Simulation summary

## HfCuAg3Zn (#160)
PET-OMat-S (machine-learned potential) results
frequency of the lowest Γ-point optical mode (negative values denote imaginary frequencies): -48.08 cm⁻¹

## TaPt2 (#63), -0.75% uniaxial strain along [100]
HSE06 results
frequency of the lowest Γ-point optical mode (negative values denote imaginary frequencies): -31.19 cm⁻¹

## ordered Hf0.5Ti0.5Au (#99), at 2.5 GPa
PBEsol results
frequency of the lowest Γ-point optical mode (negative values denote imaginary frequencies): 103.7 cm⁻¹

## MoP2 (Cmc21)
PET-OMat-S (machine-learned potential) results
frequency of the lowest Γ-point optical mode (negative values denote imaginary frequencies): 181.4 cm⁻¹